* InGaZnO4 (amorphous, low density, 4.75 g/cm³), O atom (bonded to 1 In and 2 Ga; 2.97 Å from the defect) at an O vacancy (charge 0; the missing O was bonded to 1 In and 2 Zn; nearest metals In at 2.0 Å, Zn at 2.2 Å, Zn at 2.6 Å, Ga at 3.1 Å and Ga at 3.3 Å): HSE06 on r2SCAN geometries (remark: such values missed their lab check; a learned potential made the glass; includes a lasting rearrangement of the glass) ¹⁷O quadrupolar coupling constant C_Q -5.31 MHz
* amorphous In-Ga-Zn-O (In:Ga:Zn = 1:2:1), O atom (bonded to 1 Ga and 2 Zn; to 2 Ga and 1 Zn without the defect; 3.40 Å from the defect) at interstitial H (charge +1; as a hydroxyl; nearest metals Ga at 2.4 Å, Ga at 2.4 Å, Ga at 2.7 Å, Ga at 2.8 Å and Ga at 3.2 Å): LAK on r2SCAN geometries (remark: such values missed their lab check; a learned potential made the glass; includes a lasting rearrangement of the glass) ¹⁷O quadrupolar coupling constant C_Q -2.91 MHz
* amorphous In-Ga-Zn oxide (In:Ga:Zn = 5:1:6), O atom (bonded to 3 In and 1 Zn at 1.93 to 2.41 Å), defect-free, quenched sample 4: LAK on r2SCAN geometries (remark: such values missed their lab check; a learned potential made the glass; the sign means little, as η is near 1) ¹⁷O quadrupolar coupling constant C_Q -2.14 MHz
* amorphous In-Ga-Zn-O (In:Ga:Zn = 5:1:3), O atom (bonded to 1 In, 1 Ga and 1 Zn; to 1 In, 1 Ga and 2 Zn without the defect; 3.15 Å from the defect) at an O vacancy (charge +2; the missing O was bonded to 2 In and 2 Zn; nearest metals Zn at 2.3 Å, In at 2.6 Å, Zn at 2.8 Å, In at 2.8 Å and Ga at 3.1 Å): LAK on r2SCAN geometries (remark: such values missed their lab check; a learned potential made the glass; includes a lasting rearrangement of the glass) ¹⁷O quadrupolar coupling constant C_Q 5.73 MHz
* amorphous In-Zn oxide (In:Zn = 1:3), O atom (bonded to 1 In and 3 Zn; 3.01 Å from the defect) at an O vacancy (charge 0; the missing O was bonded to 1 In and 3 Zn; nearest metals Zn at 1.7 Å, In at 1.9 Å, Zn at 1.9 Å, Zn at 2.2 Å and Zn at 3.0 Å): HSE06 on r2SCAN geometries (remark: such values missed their lab check; a learned potential made the glass; it may ionize in a larger cell; the sign means little, as η is near 1) ¹⁷O quadrupolar coupling constant C_Q -2.24 MHz
* amorphous In-Zn mixed oxide with a molar In-to-Zn ratio of 1:5, O atom (bonded to 1 In and 3 Zn at 1.92 to 2.10 Å), defect-free, quenched sample 2: HSE06 on r2SCAN geometries (remark: such values missed their lab check; a learned potential made the glass) ¹⁷O quadrupolar coupling constant C_Q -1.66 MHz